crystal, symmetry, method, bulk modulus [GPa]
Sc2Mg2C, P-3m1, DFT-r2SCAN, 60
rhombohedral AgRh3Mg4, R-3m, r2SCAN+rVV10, 117
monoclinic PtCuTe4, P2/m, r2SCAN+rVV10, 52
rhombohedral BaCs6Br8, R-3, r2SCAN+rVV10, 15